Sn_Ga near the a-Al₂O₃/a-InGa₃Zn₂O₈ interface, a-InGa₃Zn₂O₈ side of interface 1, d = 0.7 Å | r2SCAN (remark: one site in one model; one charge is only metastable; the glass itself may hold the carrier; includes a wider rearrangement of the stack; the same calculation in HSE06 missed its lab check) | thermodynamic transition level ε(+1/-1) relative to the valence band maximum of amorphous InGa₃Zn₂O₈: 1.88 eV
missing O atom with N added, near the boundary of amorphous HfO₂ on amorphous InGa₃Zn₂O₈, a-InGa₃Zn₂O₈ side of interface 1, d = 6.3 Å | TASK (remark: one site in one model; the same calculation in HSE06 missed its lab check) | thermodynamic transition level ε(0/-1) relative to the valence band maximum of amorphous InGa₃Zn₂O₈: 1.04 eV